{"formula": "[Co(C2H7NO)2(H2O)2]³⁺ complex in water", "case": "octahedral, singlet, ligand bound by 2 alcohol OH and 2 amine N, protonated at coordinated alcohol O ×2; ligand, in any protonation state: ethanolamine", "xc": "ωB97M-V/SMD//B3LYP-D4 with no outer waters", "lowest Wiberg bond order from Co to the ligand's alcohol OH": 0.28, "highest Wiberg bond order from Co to the ligand's alcohol OH": 0.35, "lowest Wiberg bond order from Co to the ligand's amine N": 0.50, "highest Wiberg bond order from Co to the ligand's amine N": 0.52, "lowest Wiberg bond order from Co to water": 0.27, "highest Wiberg bond order from Co to water": 0.34}